1. K2CoI4 in P21/m: PBEsol lattice constant a 7.534 Å, lattice constant b 7.912 Å, lattice constant c 9.682 Å, density 3.919 g/cm³, mean distance to the nearest neighbour 2.815 Å, β of the conventional cell 108.8 °
2. YGa2 in P6/mmm: PBEsol (remark: doubtful) elastic constant C33 97.97 GPa